DFT results

Crystal & Space group & Theory & Remark & Magnetization M [Bohr magnetons per atom] \\
\hline
PaCuP2 & P3m1 & r²SCAN & - & 0.00 \\
CuBaP & I4$_1$md, no. 109 & r2SCAN+rVV10 & - & 0.00 \\
Ta$_2$La$_2$SrN$_6$ & I4/mmm, no. 139 & r²SCAN & - & 0.00 \\
TiGe$_2$O$_6$ & P-31m, no. 162 & r²SCAN & - & 0.00 \\
Tl2SnBr2F4 & C2/m & r2SCAN+rVV10 & - & 0.00 \\
TaCdPbBi & P4/nmm & r²SCAN & - & 0.00 \\
NaKCs & P4/nmm, no. 129 & r2SCAN+rVV10 & - & 0.00 \\
B3 burnt lime & - & r²SCAN & - & 0.00 \\
strontium magnesium tungstate (Sr$_2$MgWO$_6$) & Fm-3m, no. 225 & r²SCAN & - & 0.00 \\
CsBiSe2 & P21/c & r2SCAN+rVV10 & - & 0.00 \\
ZnAg & Pnma, no. 62 & r²SCAN & - & 0.00 \\
HoCuGeCl6 & R3 & r²SCAN & 4f moments left out & 0.00 \\
cesium hexachloropalladate (Cs$_2$PdCl$_6$) & I4/mmm, no. 139 & r2SCAN+rVV10 & - & 0.00 \\
Y$_2$GeCl$_2$ & P-3m1, no. 164 & r2SCAN+rVV10 & - & 0.00 \\
Rh$_2$TbP$_2$ & P4/nmm, no. 129 & r²SCAN & 4f moments left out & 0.00 \\
LiSnO$_2$H & Pmn2$_1$, no. 31 & optB86b-vdW & - & 0.00 \\